Calculated properties

| Formula | Symmetry | Case | Method | Remark | Schottky barrier for electrons against GaN(10−10) by r2SCAN with HSE06's edges [eV] | Schottky barrier for holes against GaN(10−10) by r2SCAN with HSE06's edges [eV] |
|---|---|---|---|---|---|---|
| Ta2Si | I4/mcm | - | r2SCAN with HSE06's edges | - | 0.79 | 2.41 |
| MgEr2Si2 | P4/mbm | - | r2SCAN with HSE06's edges | 4f levels left out | 1.54 | 1.66 |
| Ga2MgEr2 | P4/mbm | partner: GaN(10-10), face: (2 1 1) | r2SCAN with HSE06's edges | 4f levels left out | 0.89 | 2.31 |
| Pt2Si | I4/mmm | - | r2SCAN with HSE06's edges | - | 1.65 | 1.55 |